First-principles data

At the r2SCAN+rVV10 level, the (110) surface of rutile (P42/mnm) GeO2 (Δμ<sub>w</sub> = -1.0 eV relative to an isolated H2O molecule at 0 K, most stable of the terminations sampled) (remark: this method missed its lab check) shows a surface energy of 0.85 J/m².
At the r2SCAN+rVV10 level, the (201) surface of antipolar orthorhombic (Pbca) HfO2 (long axis a, with water at a chemical potential of -1.5 eV from a free molecule's energy at 0 K, lowest termination found) (remark: this method missed its lab check) shows a surface energy of 1.70 J/m².
At the r2SCAN+rVV10 level, the (01-12) surface of α (corundum, R-3c) Ga2O3 (Δμ<sub>w</sub> = -1.5 eV relative to an isolated H2O molecule at 0 K, most stable of the terminations sampled) (remark: this method missed its lab check) shows a surface energy of 1.74 J/m².